compound & functional & calculated minimum direct band gap [eV] \\
\hline
marcasite FeS$_2$ & GW (G0W0 from PBE) & 1.135 \\